DFT results

| formula | symmetry | system | theory | remark | result |
|---|---|---|---|---|---|
| dilanthanum trisulfide | C2/m | neutral vacant sulfur site (site 2 of 2), 30-atom cell, La-rich growth conditions | r²SCAN+D3(BJ) | - | ΔEf 0.98 eV |
| BaSbAs | P3m1 | (11-20) surface, 12.0 Å film | r2SCAN | - | density of states N(E) averaged over approximately EF ± 0.2 eV 0.304 states/eV per atom |
| Ga5PAs4 | I-4m2 | - | SevenNet-l3i5 (machine-learned potential) | - | G_VRH 31.82 GPa; Young's modulus (Voigt–Reuss–Hill average) 81.81 GPa; elastic constant C11 111.2 GPa; elastic constant C12 30.37 GPa; elastic constant C13 48.52 GPa; elastic constant C33 94.77 GPa |
| Cu₂In | Cmcm | (001) face, 6.4 Å thin film | BEEF-vdW | - | electron work function 4.50 eV |
| Pb₃CdSn₂S₆ | P-1 | - | mTASK | - | calculated largest energy gap near the Fermi level 1.237 eV; calculated E_LUMO − E_HOMO 1.237 eV |
| Pd₂NiAu | R-3m | (10-10) face, 7.9 Å thin film | r2SCAN | - | density of states N(E) averaged over approximately EF ± 0.2 eV 0.598 states/eV per atom; spin polarization around the Fermi energy -48.84 %; maximum local spin moment 1.245 Bohr magnetons |
| scandium monogermanide | I4₁/amd | (101) face, 7.6 Å thin film | r2SCAN | - | surface energy γ 1.44 J/m^2 |
| BaY₂NiO₅ | Immm | (100) face, 7.5 Å thin film | HSE06 | not the ground state | maximum local spin moment 1.702 Bohr magnetons |
| Mn3Al9Si | P63/mmc | Cd substituting for Al (13-fold site), 1 in 18 | HSE06 | doubtful: the moment doesn't fit the electron count, so bands are partly filled on this k-mesh | calculated E_LUMO − E_HOMO 0.000 eV; net magnetic moment of the simulation cell (spin only) 12.51 Bohr magnetons; maximum local spin moment 2.932 Bohr magnetons |
| MgGaVS₃Se | Cm | - | r2SCAN | doubtful | directionally averaged hole effective mass (harmonic mean) 2.460 m₀ |
| Ba2LaNbO6 | P21/c | neutral Ba vacancy, 40-atom cell, from the pure elements | r2SCAN | - | ΔEf 8.48 eV |
| Fe₄CoPtNi₂ | Pmm2 | chromium substitutional on iron (next to 4 Co, 4 Fe, 2 Ni and 2 Pt), substituted fraction x = 1/16 | PBEsol | doubtful | energy of substitution -0.15 eV |
| Co₅Si | P4/mmm | - | mBEEF | - | magnetization M 1.17 μ_B/atom |
| MgLaRu₂Ge₂ | P4mm | silver substitutional on ruthenium, substituted fraction x = 1/8 | HSE06 | doubtful: it includes the strain energy of another functional's geometry | energy of substitution 2.06 eV |
| Sc₃Ir₃Ge₂Si | P31m | neutral scandium on the iridium site, supercell size: 27 atoms, reference: pure elements | PBEsol | - | ΔEf 1.00 eV |
| In₅Ga₂P₆As | R3m | neutral vacant indium site (site 1 of 5), supercell size: 42 atoms, reference: pure elements | TM | doubtful: it includes the strain energy of another functional's geometry | ΔEf 3.84 eV |
| Au₂GeO₃ | Cc | - | PBEsol | - | threshold energy for strong absorption (10 per micrometer) 2.461 eV; 589 nm reflectivity 23.88 %; refractive index at 589 nm 2.884; extinction coefficient k at 589 nm 0.263; refractive index at 193 nm 1.756; extinction coefficient k at 193 nm 1.215 |
| Mg₃ZnO₄ | Imm2 | (100) face, 7.0 Å thin film | HSE06 | - | surface energy γ 1.20 J/m^2 |
| Ta₂MoSi₂C₅ | P3m1 | neutral carbon on the molybdenum site, supercell size: 40 atoms, reference: pure elements | HSE06 | doubtful: it includes the strain energy of another functional's geometry | ΔEf 2.33 eV |
| Cs₅Nb₂S₄Br₉ | Immm | neutral vacant bromine site (site 3 of 3), 40-atom simulation cell | HSE06 | - | calculated E_LUMO − E_HOMO 1.703 eV; net magnetic moment of the simulation cell (spin only) 1 Bohr magnetons; maximum local spin moment 0.775 Bohr magnetons |
| SrNbO3 | Pnma | (100) surface, 5.7 Å film | r2SCAN | - | electron work function 2.42 eV |
| HfZrPtS₆ | P3m1 | neutral vacant sulfur site (site 3 of 6), 36-atom simulation cell | r²SCAN+D3(BJ) | - | average outward movement of the atoms coordinating the defect site 0.056 Å; maximum host-atom displacement Δr_max 0.057 Å |
| Mg₂STe | R3m | (11-20) face, 6.4 Å thin film | HISS+SOC | doubtful: it includes the strain energy of another functional's geometry | surface energy γ 0.42 J/m^2 |
| Ag2In | I41/amd | - | r2SCAN | - | formation enthalpy -0.03 eV atom⁻¹ |
| Fr₃YLu₂S₆ | C2/m | - | HSE06 | - | calculated band gap Eg 3.00 eV |
| Rh2NiAl | Fm-3m | Au substituting for Ni, 1 in 8 | BEEF-vdW | - | density of states N(E) averaged over approximately EF ± 0.4 eV 0.921 states/eV per atom; spin polarization around the Fermi energy -38.11 %; net magnetic moment of the simulation cell (spin only) 12.76 Bohr magnetons; maximum local spin moment 0.902 Bohr magnetons |
| PtNi₄CuAl₆ | P4mm | neutral platinum on the aluminum site (next to 6 Al, 2 Cu and 6 Ni), supercell size: 24 atoms, reference: pure elements | MACE-MPA-0 (machine-learned potential) | - | ΔEf -0.02 eV |
| Na₂AgPO₄ | I-42m | - | BLYP | - | CBM effective mass 0.47 m₀ |
| Sr3PbTe4 | Pmmm | neutral Pb vacancy, 32-atom cell | r2SCAN | - | average outward movement of the atoms coordinating the defect site 0.113 Å; maximum host-atom displacement Δr_max 0.243 Å |
| HgZn₄Te₅ | I-4m2 | (100) face, 8.7 Å thin film | HSEsol | - | electron affinity (EA) 3.58 eV |
| CoAl3 | P63/mmc | - | r²SCAN+SOC | - | density of states N(E) averaged over approximately EF ± 0.2 eV 0.176 states/eV per atom |
| Pt₃Cu₂ | R-3m | (0001) face, 10.8 Å thin film | PBEsol | - | density of states N(E) averaged over approximately EF ± 0.2 eV 0.963 states/eV per atom |